Simulation summary

We ran rev-vdW-DF2 on r2SCAN+rVV10 geometries on one Kr atom in hydrogenated amorphous silicon carbide (SiC:H) with 42% H (modelled as Si40C44H60) (remark: not checked against measurements; the glass is a bond-switching model) and found that its gas permeation barrier, taken as the maximum insertion energy along the easiest path through the glass with respect to the free gas (median of 5 supercells) is 2.77 eV and its median percolation barrier for diffusion through 5 glass cells, each measured from its deepest site is 2.40 eV.
When one Xe atom in SiO2 (amorphous, Si:OH = 6:1, model formula Si36O75H6) (at the bottleneck of one cell, in a ring of 9 Si and 9 O atoms, centered 0.57 Å from the nearest atom of the unperturbed glass, shortest contact Xe–H 2.67 Å) is calculated with r2SCAN+rVV10 (remark: not checked against measurements; the glass is a bond-switching model), the permeation energy barrier ΔE_perm (top of the easiest pathway through the glass, with the free gas as zero) is 2.97 eV, the diffusion activation energy E_D (maximum along the most favourable pathway through the glass, measured from the most stable site) is 3.27 eV and the permeation-barrier zero-point correction ΔE_ZPE is 0.02 eV.
We ran PBE0-D3(BJ) on r2SCAN+rVV10 geometries on one He atom in amorphous-phase SiO2 (bottleneck geometry for a single cell: centre to nearest atom of the empty glass 2.29 Å, ring composition 7 Si and 7 O, shortest guest–glass separation He···O 2.38 Å) (remark: not checked against measurements; a learned potential made the glass) and found that its permeation energy barrier ΔE_perm (top of the easiest pathway through the glass, with the free gas as zero) is 0.17 eV and its diffusion activation energy E_D (maximum along the most favourable pathway through the glass, measured from the most stable site) is 0.22 eV.
When one H2O molecule in porous OSG (SiCOH) network of composition Si27C18O45H54 with three Si atoms for every two methyl groups (at the migration bottleneck of one glass model, centred 2.62 Å from the nearest atom before gas insertion, tightest contact 2.50 Å from guest H to host H) is calculated with r2SCAN+rVV10 (remark: this method missed its lab check on average over such films; the glass is a bond-switching model; one of the path's saddles is unconfirmed, so the barrier may be too low), the permeation energy barrier ΔE_perm (top of the easiest pathway through the glass, with the free gas as zero) is -0.26 eV, the diffusion activation energy E_D (maximum along the most favourable pathway through the glass, measured from the most stable site) is 0.27 eV and the permeation-barrier zero-point correction ΔE_ZPE is 0.03 eV.